| Crystal | Case | Method | Remark | Result |
|---|---|---|---|---|
| amorphous ternary oxide containing indium and zinc in a mole ratio of 1 to 1 | O atom (bonded to 1 In and 3 Zn; 3.49 Å from the defect) at an O vacancy holding one H (charge -1; as H on metal; the missing O was bonded to 1 In and 2 Zn; nearest metals Zn at 1.7 Å, In at 1.9 Å, Zn at 2.0 Å, Zn at 3.1 Å and Zn at 3.4 Å) | r2SCAN | not checked against measurements; a learned potential made the glass; it may ionize in a larger cell; metals trap two of the electrons, and in HSE06 such forms are almost never as stable as charge +1; without the cell's charged background, about 0.2 eV higher per unit of positive charge; with the core hole its sign may differ | initial-state O 1s core-level shift (CLS) from the mean O binding energy in the defect-free film -0.43 eV; defect-induced initial-state shift in the O 1s binding energy of the same atom -0.02 eV |
| (2×1)-reconstructed Si<sub>0.5</sub>Ge<sub>0.5</sub>(100) surface with each dimer atom terminated by one chlorine atom | etch step (*Si)GeCl3 + *Si-Cl → *Si-*Si + GeCl4(g), where the two that stay were already bonded before the step (GeCl4 leaving, with a neighbour's Cl; once the site has reacted with 2 HCl), Ge site with initial Ge-Cl bond lengths of 2.15, 2.16 and 2.16 Å and Ge-Si of 2.45 Å, cleavage of the 2.45 Å bond, 1.22 nm² surface cell | HSE06-D3(BJ)//r2SCAN+rVV10 | includes the strain of a crowded layer; its k-points omit Γ, so the gap may be too wide; one random arrangement of the alloy | calculated band gap of the thin slab before the reaction step, including surface states 2.05 eV; slab HOMO energy vs. vacuum before the reaction step -6.65 eV; slab conduction band minimum (CBM) including surface states, relative to vacuum, before reaction -4.60 eV |